First-principles data

We ran r²SCAN on ZrTi2Fe [P4/mmm] and found that its ρλ product along the least favorable axis is 13.0 ×10⁻¹⁶ Ω m² and its current spin polarisation P is 11 %. We ran r²SCAN+U on tetragonal FeBiO₄ [I4₁/a, no. 88] and found that its V_zz(O) is 9.43 ×10²¹ V/m², its electric field gradient asymmetry η at the oxygen nucleus is 0.73, its O quadrupolar coupling magnitude is 5.83 MHz and its max. NQR freq. (O) is 1.61 MHz. When YMg5Ir2 [Immm] is calculated with r²SCAN, the DOS at the Fermi level is 0.37 per eV per atom. When tetragonal ZnPt₉Mg₂ [P4/mmm, no. 123] is calculated with r²SCAN (remark: metallic, and in good metals electrons carry most of the heat), the Pugh's ductility index (B/G) is 2.59, the speed of sound (longitudinal) is 4.34 km s⁻¹, the transverse elastic wave velocity v_t is 2.19 km s⁻¹, the average sound velocity is 2.46 km s⁻¹, the T_Debye is 296 K and the κ_min is 0.80 W/mK.